orthorhombic ordered BaSe0.25S0.75 [Cmmm, no. 65], conduction electrons
functional: r²SCAN with spin–orbit coupling
(S²σ/τ)_max at room temperature: 11 ×10¹⁰ W/(m K² s)
(S²σ/τ)_max at T = 600 K: 29 ×10¹⁰ W/(m K² s)
(S²σ/τ)_max at T = 900 K: 53 ×10¹⁰ W/(m K² s)

BaSnTeO6 [P-31c], electrons
functional: HSE06 with spin–orbit coupling
(S²σ/τ)_max at room temperature: 2.7 ×10¹⁰ W/(m K² s)
(S²σ/τ)_max at T = 600 K: 8.1 ×10¹⁰ W/(m K² s)
(S²σ/τ)_max at T = 900 K: 14 ×10¹⁰ W/(m K² s)

monoclinic Ag2HgSiTeSe3 [Cm, no. 8], conduction electrons
functional: r²SCAN with spin–orbit coupling
remark: The undoped crystal's own electrons and holes change the coefficient by 10 μV/K or more up to 10¹⁸ per cm³ at 600 K and up to 10¹⁹ at 900 K, and the second set's often at heavier doping and lower temperature too. Those values hang on the gap, and on giving electrons and holes the same relaxation time. r2SCAN usually makes a gap too narrow. HSE06 gives these bands a gap of 0.81 eV
(S²σ/τ)_max at room temperature: 4.1 ×10¹⁰ W/(m K² s)
(S²σ/τ)_max at T = 600 K: 14 ×10¹⁰ W/(m K² s)
(S²σ/τ)_max at T = 900 K: 26 ×10¹⁰ W/(m K² s)

LaMg2NbN4 [Pmn21], electrons
functional: r²SCAN with spin–orbit coupling
maximum PF/τ at room temperature with a Seebeck coefficient of at least 100 μV/K in magnitude: 3.6 ×10¹⁰ W/(m K² s)
maximum PF/τ at 600 K with a Seebeck coefficient of at least 100 μV/K in magnitude: 11 ×10¹⁰ W/(m K² s)

monoclinic InSbS [C2/m, no. 12], conduction electrons
functional: r²SCAN with spin–orbit coupling
(S²σ/τ)_max at room temperature: 11 ×10¹⁰ W/(m K² s)
(S²σ/τ)_max at T = 600 K: 33 ×10¹⁰ W/(m K² s)
(S²σ/τ)_max at T = 900 K: 56 ×10¹⁰ W/(m K² s)

elpasolite Cs2NaErCl6, positive charge carriers (holes)
functional: HSE06
(S²σ/τ)_max at room temperature: 28 ×10¹⁰ W/(m K² s)
(S²σ/τ)_max at T = 600 K: 44 ×10¹⁰ W/(m K² s)
(S²σ/τ)_max at T = 900 K: 52 ×10¹⁰ W/(m K² s)

monoclinic Zr2TiSnO8 [P2, no. 3], conduction electrons
functional: HSE06 with spin–orbit coupling
(S²σ/τ)_max at room temperature: 16 ×10¹⁰ W/(m K² s)
(S²σ/τ)_max at T = 600 K: 30 ×10¹⁰ W/(m K² s)
(S²σ/τ)_max at T = 900 K: 36 ×10¹⁰ W/(m K² s)

LiBO2 [I-42d], holes
functional: HSE06 with spin–orbit coupling
(S²σ/τ)_max at room temperature: 24 ×10¹⁰ W/(m K² s)
(S²σ/τ)_max at T = 600 K: 59 ×10¹⁰ W/(m K² s)
(S²σ/τ)_max at T = 900 K: 72 ×10¹⁰ W/(m K² s)

trigonal Li4P2S6 [P-3m1, no. 164], conduction electrons
functional: HSE06 with spin–orbit coupling
maximum PF/τ at room temperature with a Seebeck coefficient of at least 100 μV/K in magnitude: 13 ×10¹⁰ W/(m K² s)

monoclinic La11Y5O24 [C2, no. 5], conduction electrons
functional: r²SCAN with spin–orbit coupling
(S²σ/τ)_max at room temperature: 3.2 ×10¹⁰ W/(m K² s)
(S²σ/τ)_max at T = 600 K: 8.4 ×10¹⁰ W/(m K² s)
(S²σ/τ)_max at T = 900 K: 14 ×10¹⁰ W/(m K² s)

CaGeO3 [C2/c], electrons
functional: r²SCAN with spin–orbit coupling
(S²σ/τ)_max at room temperature: 2.7 ×10¹⁰ W/(m K² s)
(S²σ/τ)_max at T = 600 K: 7.5 ×10¹⁰ W/(m K² s)
(S²σ/τ)_max at T = 900 K: 13 ×10¹⁰ W/(m K² s)

Cu2ZnSnTe2Se2 [C2], holes
functional: HSE06 with spin–orbit coupling
(S²σ/τ)_max at room temperature: 5.8 ×10¹⁰ W/(m K² s)
(S²σ/τ)_max at T = 600 K: 22 ×10¹⁰ W/(m K² s)
(S²σ/τ)_max at T = 900 K: 45 ×10¹⁰ W/(m K² s)